{"compound": "bixbyite In₂O₃", "space_group": "Ia-3", "system": "point defect Se_O, charge +1, spin 1/2, about C1 symmetry, nucleus: Se with 1 O at 2.36 Å and 4 In at 2.42 to 2.90 Å, part of the defect and with the most spin", "method": "r²SCAN on HSE06 geometries", "remark": "this charge is never the stable one; the isotropic part lacks core polarization; in a test radical the isotropic part was over 25% off the all-electron value", "isotropic ⁷⁷Se hyperfine coupling a [MHz]": 393, "axial ⁷⁷Se hyperfine coupling b (A∥ = a + 2b) [MHz]": 216}